Task: estimate the r²SCAN+rVV10 result for the etch step (*Ge)2GeBr2 → the surface without it + GeBr2(g) (GeBr2 leaving; once the site has reacted with 1 Br2) on Ge(100)-(2×1), with one Br on each dimer atom (1.28 nm² cell) (remark: includes the strain of a crowded layer; one ligand starts as a bridge to another atom; other bonds change too).
Answer: ΔE_ZPE‡ -0.03 eV

Task: estimate the RPBE//rev-vdW-DF2 result for the reaction Ru(C6H6)(chd)(g) + 6 NH3(g) → Ru(s) + C6H6(g) + 6 HCN(g) + 10 H2(g) (chd: 1,3-cyclohexadiene) (remark: this method missed its lab check, putting depositions too far uphill).
Answer: reaction energy (electronic) 10.87 eV, reaction free energy at 200 °C with each gas at 1 bar 2.06 eV, reaction free energy at 300 °C with each gas at 1 bar 0.71 eV and reaction free energy at 400 °C with each gas at 1 bar -0.67 eV

Q: What does rev-vdW-DF2 give for an ordered monolayer of the phosphonic acid C12H27O3P (R-PO(OH)2 → RPO3H* + ½ H2, R = dodecyl) on (111) face of bare platinum (4.28 × 10¹⁴ molecules/cm², 2 per cell) (remark: this kind of calculation missed its lab check; such changes were mostly too negative)?
A: The overlayer-induced change in work function ΔW is -2.19 eV.

Q: What does r2SCAN give for the (As_{Si}–N_{i}) defect complex in 4H-SiC (lowest-energy structure taken separately for each charge) (remark: its two charges lie on unlike sites or axes; not checked against measurements)?
A: The (1+/0) CTL above the VBM is 1.26 eV, the shift per unit pressure of the (+1/0) defect level measured from the valence band edge, E_T − E_V is -8 meV/GPa and the pressure derivative of the (+1/0) level depth below the conduction-band minimum is 10 meV/GPa.

Task: estimate the HSE06 ΔSCF on r²SCAN+rVV10 geometries result for a surface Si atom (bonded to H and 2 Si, and to O of the adsorbate; 1.6 Å below the adsorbate-free surface's top heavy atom) beside reacted N2O (split into N2 (with no bond to the surface) and O (on Si)) on Si(100)-(2×1) with every dimer capped by one NH2 and one H, the NH2 groups aligned on one side of the row (surface concentration Γ = 0.85 nm⁻²) (remark: other products may be lower).
Answer: BE(Si 2p3/2) relative to E_vac of the surface prior to adsorption (single-line experimental calibration) 104.61 eV and Si 2p3/2 binding energy shift relative to the substrate peak 1.26 eV

Task: estimate the RPBE//r²SCAN+rVV10 result for the reaction Sn(NMe2)4 → Sn(NMe2)3* + NMe2* (dissociative adsorption) on bare monoclinic HfO2(-111) (1.31 nm² cell) (remark: r2SCAN+rVV10 missed its lab check on barriers; a higher saddle may lie on the way; a lower path may exist; crowded by its periodic images; the saddle covers only a later part of the step; the saddle covers only part of the step).
Answer: reverse activation barrier E_a(rev) 0.07 eV

Q: What does r²SCAN+rVV10 give for Bi on Mo's site in 2H-MoSe2 (P63/mmc) (remark: this charge state isn't settled)?
A: The Bader charge of the Bi atom in charge state 0 is 1.06 e and the Bader charge of the Bi atom in charge state -1 is 1.04 e.

Task: estimate the PBEsol ΔSCF on r²SCAN geometries result for the (Cu_{Ga}–Te_{As}) defect complex in GaAs (charge -1, atom: Te with 1 Cu at 2.56 Å and 3 Ga at 2.64 Å, part of the defect) (remark: such values missed their lab check, which had only other elements; one k-point can split like atoms by about 0.3 eV).
Answer: Te 3d BE shift referenced to the tellurium-on-arsenic defect with charge +1 -0.70 eV

Task: estimate the HSE06 + transition-state theory with a kT/h prefactor result for a normal Ge-Ge bond close to the Ge(001)/GeO2 interface in model 2 (0.0 Å into the Ge from interface 1, total charge 0, reaction: Ge-Ge + H2 → Ge-H + H-Ge) (remark: one path at one site in one model; not checked against measurements).
Answer: log10 of the forward rate constant (s⁻¹) from the ZPE-corrected barrier at 125 °C -14.2, log10 of the forward rate constant (s⁻¹) from the ZPE-corrected barrier at 400 °C -2.9, common logarithm of the zero-point-corrected back-reaction rate in s⁻¹ at 125 °C -7.6 and common logarithm of the zero-point-corrected back-reaction rate in s⁻¹ at 400 °C 1.0

Task: estimate the rev-vdW-DF2 result for Al(CH3)2I on the Al-terminated (110) surface of D0₂₃ ZrAl3 (remark: this method missed its lab check; some starts fell apart, so it may be short-lived).
Answer: adsorption energy, with more negative values meaning stronger binding -1.48 eV and formation energy relative to Al(s), CH4(g), HI(g) and H2(g) -1.21 eV

Q: What does DD-RSH-CAM give for K_{Ba} in tetragonal perovskite BaTiO3 (remark: the perfect host is probably unstable at 0 K; this method missed its lab check)?
A: The (1+/1-) CTL above the VBM is 1.16 eV and the (1+/1-) CTL below the CBM is 3.16 eV.

Q: What does collision-limit rate theory on ωB97M-V//ωB97X-D3(BJ) give for the gas-phase ligand exchange Cu(P(CH3)3)Cp + AlCl3 → Cu(P(CH3)3)Cl + AlCpCl2 (remark: not checked against measurements; no saddle was found, and the real rate may be far lower; the pair may be trapped as a complex)?
A: The decadic logarithm of an upper limit on the reaction rate constant in cm³ per molecule per second at 100 °C in the high-pressure limit is -9.8, the decadic logarithm of an upper limit on the reaction rate constant in cm³ per molecule per second at 200 °C in the high-pressure limit is -9.7, the decadic logarithm of an upper limit on the reaction rate constant in cm³ per molecule per second at 300 °C in the high-pressure limit is -9.7 and the decadic logarithm of an upper limit on the reaction rate constant in cm³ per molecule per second at 400 °C in the high-pressure limit is -9.6.

Q: What does PBEsol give for Pbca-phase ZrO2:Sc (Sc on 6.25% of cation sites) with compensating vacancies on 1.56% and further uncompensated vacancies on 3.12% of O sites (fully relaxed, single Zr30Sc2O61 SQS) (remark: not checked against measurements)?
A: The energy relative to the polar orthorhombic Pca2_1 phase is -8.9 meV per formula unit.

Task: estimate the HSE06 on r²SCAN geometries result for an O atom (bonded to 3 In and 1 Ga; 2.94 Å from the defect) at an O vacancy holding one H (charge -1; as H on metal; the missing O was bonded to 2 In and 2 Zn; nearest metals Zn at 1.9 Å, In at 2.2 Å, In at 2.3 Å, Zn at 2.3 Å and Zn at 3.0 Å) in amorphous InGaZnO_x (In/Ga/Zn molar ratio 3/1/1) (remark: such values missed their lab check; a learned potential made the glass; it may ionize in a larger cell; metals trap two of the electrons, and in HSE06 such forms are almost never as stable as charge +1).
Answer: ¹⁷O quadrupole coupling C_Q (eQV_zz/h) -1.31 MHz

Task: estimate the r2SCAN result for an O atom (bonded to 2 In and 2 Zn; 3.08 Å from the defect) at an O vacancy holding one H (charge +1; as H on metal; the missing O was bonded to 1 Ga and 2 Zn; nearest metals Ga at 1.8 Å, Zn at 2.1 Å, Zn at 2.8 Å, Zn at 3.2 Å and Zn at 3.3 Å) in amorphous InGaZnO_x (In/Ga/Zn molar ratio 1/1/4) (remark: not checked against measurements; a learned potential made the glass; without the cell's charged background, about 0.2 eV higher per unit of positive charge; with the core hole its sign may differ).
Answer: initial-state O 1s core-level binding energy shift relative to the O average in the defect-free film 0.16 eV and O 1s binding energy shift without final-state effects, relative to the same atom in the absence of the defect 0.11 eV

Q: What does HSE06 on r²SCAN geometries give for an O atom (bonded to 1 In and 2 Ga; 3.85 Å from the defect) at two interstitial H from a split H2 (charge 0; as one H on metal and a hydroxyl; the metals nearest to either H are Zn at 1.7 Å, Zn at 1.7 Å, Zn at 2.3 Å, Ga at 2.4 Å and Ga at 2.6 Å) in amorphous InGaZnO4 of low density (5.53 g/cm³) (remark: such values missed their lab check; a learned potential made the glass)?
A: The ¹⁷O quadrupole coupling C_Q (eQV_zz/h) is 6.39 MHz.

Q: What does ωB97M-V without VV10//ωB97X-D3(BJ) give for gaseous SbH2(OtBu) (name: (tert-butoxo)dihydridoantimony)?
A: The total dipole moment is 0.95 D.

Q: What does r2SCAN give for P on Ti's site in amorphous Ti35Al15N50 (mean over sites) (remark: not checked against measurements; a learned potential made the glass; some hops don't start from their lowest state; some hops differ from the host atom's; only 2 sites gave a value; sites were chosen for an easy hop of the host's atom)?
A: The E_bind to an adjacent Ti vacancy (> 0 for attraction) is 0.04 eV and the vacancy-hop activation energy relative to Ti self-diffusion (migration barrier difference minus binding energy) is -0.16 eV.

Task: estimate the DD-RSH-CAM result for Nb_{Ta} in LiNbO3-type LiTaO3.
Answer: r_min(Nb–O), charge state q = -1 1.90 Å, niobium displacement from the lattice site in the -1 charge state 0.06 Å, r_min(Nb–O), charge state q = -2 2.04 Å and niobium displacement from the lattice site in the -2 charge state 0.08 Å

Q: What does RPBE ΔSCF on r²SCAN+rVV10 geometries give for a surface Co atom (bonded to 9 Co, and to Zn of the adsorbate; level with the adsorbate-free surface's top heavy atom; one of 3 alike) beside the adsorbed product of the step ZnEt* → Zn* + Et* (earlier: ZnEt2 dissociates at its bond to Et) on clean (0001) surface of cobalt (surface concentration Γ = 1.19 nm⁻²) (remark: its lab check passed, but had no case like this; its calibration, in a metal, may not carry over; the product may have lower forms; about the mean of a spin-split line)?
A: The Co 2p3/2 binding energy (referenced to the Fermi level, calibrated to one measured line) is 778.15 eV.

Q: What does RPBE//rev-vdW-DF2 give for the reaction Si2H6* → 2 SiH3* on Si-terminated IrSi(011) (axes b < a < c) precovered with 2.5 CH2CHCH2 per nm² (supercell area of 1.57 nm²) (remark: the path may rise further; any barrier to entering the layer is left out; only an estimate, as no saddle converged)?
A: The transition-state energy referenced to the vapour-phase reactant is 1.35 eV.

Q: What does PBEsol on r²SCAN+rVV10 geometries give for rutile-type TiO2 with 1 Be and 2 Sb substituted on the Ti sublattice per 16-formula-unit cell (most stable configuration found, cell and ions fully relaxed, P1 symmetry, ideal rutile axes (a ≤ b)) (remark: not checked against measurements; the rutile cell is partly reconstructed; the rutile cell can't hold a distortion that may lower it)?
A: The site-averaged aa component of the Be Born effective charge tensor is 2.33 e, the average Born effective charge of Be along the b axis is 1.67 e, the average dynamical effective charge of beryllium in the c direction is 2.33 e, the site-averaged aa component of the O Born effective charge tensor is -2.74 e, the average Born effective charge of O along the b axis is -2.74 e and the average dynamical effective charge of oxygen in the c direction is -3.29 e.

Task: estimate the r2SCAN result for a free-standing 0.7 nm thick (110) film of Nb (Im-3m, #229) (3 atomic planes, ordered array of 6.4 O adatoms per nm² on the upper surface) (remark: this method missed its lab check on elements' work functions).
Answer: mean work function φ (upper and lower surfaces) 4.71 eV

Task: estimate the r2SCAN result for an O atom (bonded to 2 In and 2 Zn; to 3 In and 2 Zn without the defect; 2.54 Å from the defect) at an O vacancy holding one H (charge +1; as H on metal; the missing O was bonded to 1 In, 1 Ga and 1 Zn; nearest metals Ga at 1.8 Å, Zn at 1.9 Å, In at 2.3 Å, Ga at 3.2 Å and Ga at 3.5 Å) in amorphous InGaZnO_x (In/Ga/Zn molar ratio 3/2/1) (remark: not checked against measurements; a learned potential made the glass; without the cell's charged background, about 0.2 eV higher per unit of positive charge; with the core hole its sign may differ).
Answer: initial-state O 1s core-level binding energy shift relative to the O average in the defect-free film 0.22 eV and O 1s binding energy shift without final-state effects, relative to the same atom in the absence of the defect 0.33 eV